crystal & space group & system & theory & remark & result \\
\hline
Ba10N5ClBr4 & R-3m & - & optB88-vdW & - & calculated band gap E$_g$ 1.17 eV \\
NaPF6 & Fm-3m & - & DFT (LDA) & - & electron effective mass m* 0.64 m_e \\
ordered Hg$_{0.5}$Zn$_{0.5}$Te & P-4m2 & - & SCAN & - & formation energy -0.31 eV atom⁻¹ \\
ordered Ge$_{0.125}$Si$_{0.875}$ & C2/m & +0.75% equibiaxial strain in (010) & HSE06@PBE & - & calculated lowest direct band-gap energy E$_{dir}$ 1.178 eV \\
ordered CdS$_{0.5}$Te$_{0.5}$ & P3m1 & -0.5% uniaxial deformation along [11-20] & Stillinger-Weber (force field) & - & atomic volume 29.1 A^3/atom \\
Ruddlesden-Popper Ba2SnO4 & I4/mmm & +1.5% biaxial strain in the (001) plane & PET-OMat-S (machine-learned potential) & - & strain energy E$_s$ 3.911 meV per atom; average in-plane stress (tensile positive) 2.359 GPa \\
In4PAs3 & P-43m & +1.6% uniaxial strain along [111], other dimensions held & GFN1-xTB (tight binding) & without LO-TO splitting & top zone-centre optical mode 312 cm⁻¹ \\
Br$_3$Cs$_2$I$_3$Pb$_2$ & Pmmm & pressure: 1 GPa & DFT-r2SCAN & - & directionally averaged hole effective mass (harmonic mean) 0.135 m_e \\
CoGe$_2$Mn$_2$Ni & P-6m2 & -1.5% equibiaxial strain in (0001) & DFT-PBEsol & - & (0001) out-of-plane strain 0.951 % \\
C$_2$CrHf$_3$N$_2$ & P4mm & -0.5% equibiaxial strain in (001) & DFT-PBE & - & electronic DOS in a window of about ±0.2 eV centered on the Fermi energy 0.232 states/eV per atom; spin polarization P close to the Fermi level 18.13 %; maximum site-projected spin moment 2.666 Bohr magnetons; strain energy E$_s$ 1.071 meV per atom; average in-plane stress (tensile positive) -2.807 GPa \\
Cd8S3Te5 & P3m1 & +2% uniaxial strain along [0001] & PET-OMat-S (machine-learned potential) & - & atomic volume 32.6 A^3/atom \\
CoIrMnSi & F-43m & - & vdW-DF-cx & - & total magnetic moment per atom 1.25 μB/atom \\
MoSSeTe$_2$W & P3m1 & - & DFT-r2SCAN & doubtful: it includes the strain energy of another functional's geometry & formation energy -0.46 eV atom⁻¹ \\
ordered TiSe$_{0.5}$S$_{0.5}$ & Pmm2 & +3.6% equibiaxial strain in (010) & DFT-PBE & - & strain energy E$_s$ 33.30 meV per atom; average in-plane stress (tensile positive) 8.825 GPa \\
YAgS2O8 & Amm2 & - & MACE-MPA-0 (machine-learned potential) & - & lowest optical-branch frequency at the BZ center (negative for an imaginary mode) -37.21 cm⁻¹ \\
ordered Cd$_{0.5}$Hg$_{0.5}$S & P3m1 & - & GLLB-SC & - & calculated lowest direct band-gap energy E$_{dir}$ 1.035 eV \\